Calculated properties

N2 on S's site in free-standing monolayer 2H-MoS2 / rev-vdW-DF2 (remark: the same atoms are lower as another defect; not checked against measurements) / formation energy for q = 0, chemical potentials from N2 gas and α-S: 3.22 eV
AlN (0001) face with adsorbed fluorine (F/top-layer Al atomic ratio = 0.75), surface Al atom (bonded to F and 3 N; 1.7 Å below the adsorbate-free surface's top heavy atom; one of 4 alike) beside reacted SiCl4 (split into Cl3Si (on F) and Cl (on Al)), adsorbed at an areal density of 1.00/nm² / r2SCAN ΔSCF on r2SCAN+rVV10 geometries (remark: its lab check passed, but had no case like this; the slab has an unscreened polarization field; the slab's own field lowers the top's lines by roughly 0.55 eV against the substrate's; its calibration, in a metal, may not carry over; other products may be lower) / Al 2p3/2 XPS binding energy referred to the vacuum level of the surface before adsorption and calibrated to a single measured peak: 79.71 eV
the first transition state in the aqueous cleavage of the Si-O bond of Si(OSiH3)2F-OSiH3 (a cluster model of SiO2) by NH3, 3 further explicit waters, etchant at 1 mol/L, associative path; at this point: Si-N forms / ωB97M-V/SMD//B3LYP-D4 / Wiberg bond index of the Si–O bond to the leaving group: 0.70 / intrinsic atomic orbital partial charge on the central silicon atom: 1.94 e / partial charge on the leaving oxygen from intrinsic atomic orbital analysis: -1.00 e / Si-N Wiberg bond order (forming bond): 0.18
bare Cu(111), ordered monolayer of the phosphonic acid C8H19O3P (R-PO(OH)2 → RPO3* + H2, R = octyl), 3.64 molecules per nm², 1 per cell / rev-vdW-DF2 (remark: not checked against measurements) / reaction energy per molecule relative to the uncoated surface and gas-phase molecules (negative = favorable): -0.85 eV / reaction energy per unit area relative to the uncoated surface and gas-phase molecules (negative = favorable): -3.1 eV/nm² / WF of the uncoated surface: 5.07 eV
ZrF3⁺ formation from gas-phase ZrF4 (e⁻ + ZrF4 → ZrF3⁺ + F + 2e⁻) / PBE0-D3(BJ)//ωB97X-D3(BJ) (remark: not checked against measurements) / thermochemical threshold at 0 K: 14.49 eV
polar orthorhombic (Pca21) ZrO2 with Y on 6.25% of the cation sites, Sc on 6.25% of the cation sites and compensating vacancies on 3.12% of the O sites, stress-free, one quasi-random Zr28Y2Sc2O62 cell / r2SCAN (remark: not checked against measurements; a more distorted form of the stress-free polar phase is lower) / mean electronic dielectric constant: 4.88
SiHOC(CH3)(CHC(CH3)(O))_ad → acac_ad + SiH_ad on RhSi(011) (MnP prototype, Si termination, b < a < c), acac: acetylacetonate / rev-vdW-DF2 / r(O···Si) of the scissile bond in the transition structure: 2.46 angstrom / imaginary frequency of the transition state (magnitude, rigid slab): 70 1/cm / Bader charge on the adsorbate in the transition state (net): -0.39 e / ΔZPE‡ (forward): -0.09 eV
β-Si3N4(0001) termination carrying 6.0 NH2 + 6.0 NH per nm², C atom (in C10H14IrO4; bonded to O and 2 C; one of 4 alike) of the adsorbed product of the step N-H* + Ir(acac)3 → N-Ir(acac)2* + Hacac, adsorbed at an areal density of 0.67/nm² / PBEsol ΔSCF on r2SCAN+rVV10 geometries (remark: its lab check passed, but had no case like this; the product may have lower forms; less sure, as electrons probably drifted into a level that the hole pulls down) / C 1s XPS binding energy referred to the vacuum level of the surface before adsorption and calibrated to a single measured peak: 290.53 eV
bixbyite In2O3 (Ia-3), C on O's site next to interstitial H, charge +1, C1 symmetry, local vibrational mode: the highest of 6, mainly a stretch of C-H / PBEsol at r2SCAN's lattice / harmonic frequency: 2760 1/cm
gaseous SnO, name: tin monoxide / ωB97X-D3(BJ) / distance between the tin and oxygen atoms: 1.810 angstrom
the reaction Al(N(CH3)2)2Cl* → Al(N(CH3)2)Cl* + N(CH3)2* on Al/Ir-terminated IrAl(110) / RPBE//rev-vdW-DF2 / energy barrier for the surface reaction from the adsorbed initial state: 0.79 eV / E_TS relative to the gas-phase reactant: -0.53 eV
NiSi2 (Fm-3m, cubic), H atoms randomly occupying interstitial sites, concentration of 5.8 per 100 host sites, no thermal vibrations, isotropic average / PBEsol + Kubo-Greenwood (remark: not checked against measurements; the extrapolation to zero broadening is over 20% unsure) / residual electrical resistivity: 8.6 μΩ-cm / residual resistivity per unit defect concentration: 1.5 μΩ cm per % of sites
Si(100)-(2×1), with one OH and one H on each dimer, and every OH on the same side of the row, F atom (bonded to Si of the surface) of reacted NF3 (split into N (on Si) and 3 × F (on Si)), coverage 0.85 per nm² / r2SCAN+rVV10 (remark: other products may be lower) / F(adsorbate)-Si(surface) bond distance: 1.61 angstrom / height along the surface normal, measured from the adsorbate-free slab's topmost heavy atom: 0.4 angstrom
aqueous-phase scission of the silicon–oxygen bond in Si(OH)2F-OSi(OH)3 (a molecular model for SiO2) by the OH⁻ ion, no further explicit waters, etchant at 1 mol/L, associative path / r2SCAN-D4/SMD//B3LYP-D4 (remark: this method missed its lab check; with so few waters the separated reactants lie too high, so the etchant seems too reactive) / Gibbs free energy of the reactant complex relative to the separated reactants at 25 °C: -87.3 kJ mol⁻¹ / ΔG at 25 °C from the separated reactants to the first transition state (Si–O bond formation with hydrogen transfer): -54.1 kJ mol⁻¹ / ΔG of the adduct intermediate with respect to the separate reactants at 25 °C: -88.7 kJ mol⁻¹ / ΔG of TS2 vs. separated reactants (Si–O cleavage, 25 °C): -52.2 kJ mol⁻¹ / ΔG(separated reactants → product complex) at 25 °C: -71.9 kJ mol⁻¹
amorphous In-Ga-Zn oxide (In:Ga:Zn = 4:2:3), In atom (bonded to 5 O at 2.08 to 2.25 Å), defect-free, quenched sample 5 / LAK on r2SCAN geometries (remark: such values missed their lab check, which had only other elements; a learned potential made the glass) / C_Q(¹¹⁵In): 330 MHz
zinc-blende SiC, In_{i}, lowest-energy structure on the migration pathway / PBEsol (remark: not checked against measurements) / lowest principal elastic dipole moment at charge +3 and E_F = E_v (positive sign: defect expands the lattice): 21.7 eV / intermediate principal component of the defect elastic dipole in charge state +3, Fermi energy at the valence-band maximum, positive for a defect that expands the host: 27.0 eV / largest eigenvalue of the defect force-dipole tensor at charge +3, with the Fermi level at the valence band edge (positive when the defect expands the lattice): 28.9 eV
insertion channel of the gas-phase SiH2 + MoO2I2 reaction leading to MoO2(SiH2I)I / ωB97M-V//ωB97X-D3(BJ) (remark: this method missed its lab check on transition metals' reaction enthalpies; a species has a lower, rearranged form; the bond is only partly broken in the product) / heat of reaction ΔH at 298 K: -189.9 kJ mol⁻¹ / ΔG_rxn (100 °C, 1 bar): -130.6 kJ mol⁻¹ / ΔG_rxn (200 °C, 1 bar): -114.3 kJ mol⁻¹ / ΔG_rxn (300 °C, 1 bar): -98.2 kJ mol⁻¹ / ΔG_rxn (400 °C, 1 bar): -82.2 kJ mol⁻¹
reaction Ta(N(CH3)2)3(NH)* → Ta(N(CH3)2)2(NH)* + N(CH3)2* on N-terminated ε-TaN(10-11) / harmonic transition-state theory on r2SCAN+rVV10//rev-vdW-DF2 (remark: the same calculation in rev-vdW-DF2 missed its lab check on barriers; no saddle was found on the path) / log10 of the forward rate constant in s⁻¹ at 200 °C: 8.9 / log10 of the forward rate constant in s⁻¹ at 300 °C: 9.9 / log10 of the forward rate constant in s⁻¹ at 400 °C: 10.6 / common logarithm of the rate constant of the back reaction in s⁻¹ per site, at 300 °C and unit coverages: 0.0
δ-Ga, r²SCAN geometry / PBEsol / G/A (ballistic) across (0001): 0.752 ×10¹⁵ S/m² / G/A (ballistic) across (10-10): 0.723 ×10¹⁵ S/m² / G/A (ballistic) across (11-20): 0.717 ×10¹⁵ S/m² / G/A (ballistic) across (10-11): 0.711 ×10¹⁵ S/m²
amorphous InZnO_x (In/Zn = 2/1), O atom (bonded to 3 In and 1 Zn; 2.85 Å from the defect) at an O vacancy holding one H (charge +1; as H on metal; the missing O was bonded to 3 In; nearest metals In at 1.8 Å, In at 2.1 Å, In at 3.5 Å, In at 3.6 Å and In at 3.6 Å) / HSE06 on r2SCAN geometries (remark: such values missed their lab check; a learned potential made the glass; includes a lasting rearrangement of the glass) / NQCC C_Q for ¹⁷O: -2.92 MHz
substrate-free Hf0.5Zr0.5O2 film with a thickness of 8 cation layers, cut parallel to the (101) plane of the polar Pca21 crystal, polarization along c, alternating Hf and Zr planes, 1 O per 37 Å² cell on each surface replaced by 2 F each / r2SCAN+rVV10 (remark: not checked against measurements; it may have no barrier to the lower form; only metastable) / mean nearest-neighbor cation–anion distance in cation layer 7 from the polarization's positive face: 2.115 angstrom / mean nearest-neighbor cation–anion distance in cation layer 8 from the polarization's positive face: 2.068 angstrom
isolated neutral Mg–S diatomic system, lowest-lying state found, central collision (b = 0), energy in the centre-of-mass frame / scalar-relativistic MP2 (remark: not checked against measurements) / r_min at 1 eV: 1.664 angstrom / r_min at 3 eV: 1.578 angstrom / r_min at 10 eV: 1.396 angstrom / r_min at 30 eV: 1.135 angstrom / r_min at 100 eV: 0.824 angstrom / r_min at 300 eV: 0.601 angstrom
gaseous [Ca(OtBu)2]2 / PBE0-D3(BJ) / dipole moment of the molecule, μ: 8.70 D / orbital energy of the HOMO: -5.80 eV / calculated HOMO–LUMO gap: 4.43 eV / zero point energy: 1312.1 kJ mol⁻¹ / standard absolute molar entropy, 298 K: 818 J/(mol K) / harmonic vibrational frequency of the most intense IR band: 3116 1/cm
bare Mo(110), reaction BuCCH → C6H9* + H* (by C-H scission; BuCCH = 1-hexyne), 1.12 nm² cell / optB88-vdW//r2SCAN+rVV10 (remark: r2SCAN+rVV10 missed its lab check on barriers) / E_TS − E_IS, with the adsorbed state as initial state (IS): 1.12 eV / transition-state energy relative to the separated reactants: -3.02 eV